Calculated properties

methylated a-SiO2 (SiOCH model) with 2.8 Si-CH3 and 1.4 OH per nm², bis(1-dimethylamino-2-propoxo)nickel adsorbed on a full inhibitor layer of (dimethylamino)trimethylsilane (bound by SiMe3(NMe2) + H* → SiC3H9* + C2H7N; 0.7 per nm²), simulation cell cross-section 1.45 nm² by r2SCAN+rVV10 (remark: one patch of a glass that a learned potential made; the slab may have a lower form) → shortest Ni–H distance between the molecule and the surface (Ni in the molecule, H in the surface) 2.52 angstrom, h(Ni) of the precursor above the uppermost heavy atom of the unperturbed layer 0.2 angstrom, sum of the Bader net atomic charges over the adsorbed molecule 0.03 e